| Formula | System | Functional | Remark | Formation energy for charge 0 with the neutral as-built site as zero [eV] |
|---|---|---|---|---|
| ordinary Si-Si bond in the interfacial region of SiO2 on relaxed Si0.75Ge0.25(001) | 1.3 Å into the Si0.75Ge0.25 from interface 2, at a site bonded to 2 O + 2 Si, Fermi level at the VBM of Si0.75Ge0.25 | HISS | one site in one model; not checked against measurements | 0.00 |
| regular In atom (as a self-trapping site) near the interface of amorphous HfO2 on amorphous In3GaZn2O8 | 3.1 Å into the amorphous In3GaZn2O8 from interface 1, at a site bonded to 5 O, Fermi level at the VBM of amorphous In3GaZn2O8 | HISS | one site in one model; not checked against measurements | 0.00 |